Simulation summary

With r²SCAN+rVV10, we obtain for α-quartz SiO2(0001) (9.7 geminal silanols per nm²) with adsorbed WF6 (0.70 intact molecules per nm²) (remark: this method missed its lab check) an electronic adsorption energy ΔE_ads, exothermic negative of -0.34 eV.